Simulation summary

tetragonal Ag2GeMgO4 (I-4) by HSE06 -> computed band-gap energy 1.98 eV
berlinite (AlO4P) by r2SCAN -> computed band-gap energy 6.54 eV; vs measured: AlO4P (phase not stated): optical gap 8.1 eV
KSmS2 (R-3m) by HSE06 (remark: 4f levels left out) -> computed band-gap energy 3.14 eV
KNb6Se8 (P-3) by r²SCAN+rVV10 -> computed band-gap energy 0.00 eV